First-principles data

Ca4PtGa (#15) by r²SCAN => magnetisation μ0M 0.017 T, degree of spin polarisation at the Fermi energy 2 %
BiNi2SbO6 (#146) by r2SCAN+U shifted to the HSE06 gap => long-wavelength index of refraction 2.21, ε∞ 4.88, refractive index at 589 nm 2.29, static electronic birefringence 0.033, Δn at 589 nm 0.028, Abbe's number 20